First-principles data

the transition state in the aqueous cleavage of the In-N bond of In(OH)F(H2O)-NHIn(OH)2(H2O) (a cluster model of InN) by OH⁻ (3 further explicit waters, etchant at 1 mol/L, hydrolysis; at this point: In-N breaks) was studied in ωB97M-V/SMD//B3LYP-D4, where its WBI of the In–N bond to the leaving group equals 0.09, its charge of the central In in Knizia's intrinsic atomic orbital scheme equals 1.58 e and its IAO-derived partial atomic charge on the N being displaced equals -1.03 e.